Simulation summary

monolayer hexagonal BN (h-BN), freestanding, one impact of a neutral 25 eV F atom, incident along the normal, on a line that passes 0.71 Å from B at the top and 0.73 Å from N at the top, slab at 0 K | r2SCAN molecular dynamics (remark: not checked against measurements; one trajectory, not a mean) | relaxed F depth below the highest host atom (negative above), for the F that stays: -2.4 Å | number of original slab bonds still broken between the remaining atoms after relaxation: 0.00